First-principles data

Task: estimate the r²SCAN+rVV10 result for hexagonal ThAu<sub>2</sub>(11-22) surface [P6/mmm].
Answer: surface energy σ 1.4 J m-2

Task: estimate the an optimally tuned hybrid (PBE-based) result for Cu2MgIn2S5 [Cm].
Answer: tuned percentage of short-range HF exchange 25.4 % and Wannier spread Ω of the orbital used for tuning 3.42 Å²

Q: What does RPBE give for cubic In<sub>3</sub>SeS<sub>3</sub>(100) surface [I-43m]?
A: The H adsorption energy (RPBE) is 0.53 eV, the *OH adsorption energy ΔE from RPBE is 0.34 eV and the difference in adsorption energy (H minus OH) calculated with the RPBE functional is 0.20 eV.

Q: What does r²SCAN give for the (321) surface of B2 CaCd [Pm-3m]?
A: The surface energy σ is 0.8 J m-2.

Task: estimate the r²SCAN result for orthorhombic LaY<sub>2</sub>Ge<sub>4</sub> [Immm].
Answer: density 6.22 g cm⁻³, signed distance to the hull of all other phases (positive above) 23 meV atom⁻¹, cohesive energy 4.83 eV atom⁻¹ and electronic DOS g(E<sub>F</sub>) 0.39 per eV per atom

Q: What does HSE06 give for beta-NiC<sub>2</sub>O<sub>4</sub>?
A: The computed smallest direct gap is 5.31 eV, the density is 3.44 g cm⁻³ and the signed distance to the hull of all other phases (positive above) is 85 meV atom⁻¹.

Q: What does HSE06 give for monoclinic SrTi(PO<sub>4</sub>)<sub>2</sub> [C2/c]?
A: The computed band gap E<sub>g</sub> is 4.6 eV.
As measured, SrTi(PO4)2 (phase not stated) has an optical gap of 3.6 eV (UV absorption edge, UV-Vis absorption).

Q: What does r²SCANh give for SrCa7In16O32 [P-43m]?
A: The ΔH<sub>f</sub> is -2.2 eV atom⁻¹.

Task: estimate the r²SCAN result for hexagonal Y<sub>6</sub>TcBi<sub>2</sub> [P-62m].
Answer: cell volume per atom 29 Å^3/atom

Task: estimate the r²SCAN result for clinopyroxene CaZnGe<sub>2</sub>O<sub>6</sub>(110) surface.
Answer: surface energy σ 0.8 J m-2

Task: estimate the r²SCAN result for orthorhombic RbSr<sub>2</sub>BiO<sub>5</sub> [Immm].
Answer: cell volume per atom 17 Å^3/atom

Task: estimate the r²SCAN result for cubic Zr<sub>3</sub>Cd<sub>3</sub>O [Fd-3m].
Answer: ΔH<sub>f</sub> -0.9 eV atom⁻¹